Simulation summary

According to LAK on r2SCAN geometries, a Zn atom (neighbours O at 1.92, 2.00 and 2.12 Å; H at 1.63 Å; nearest metal Ga at 2.93 Å; 1.64 Å from the defect) at an O vacancy holding one H (charge -1; as H on metal; the missing O was bonded to 1 In, 1 Ga and 2 Zn; nearest metals Zn at 1.6 Å, In at 1.6 Å, Zn at 2.1 Å, Zn at 2.4 Å and Ga at 2.9 Å) in a-InGaZnO (In:Ga:Zn = 1:1:4) (remark: such values missed their lab check; a learned potential made the glass; it may ionize in a larger cell; metals trap two of the electrons, and in HSE06 such forms are almost never as stable as charge +1; the sign means little, as η is near 1) has a quadrupole coupling C_Q of ⁶⁷Zn of 24.4 MHz and a field-gradient asymmetry η of 0.88.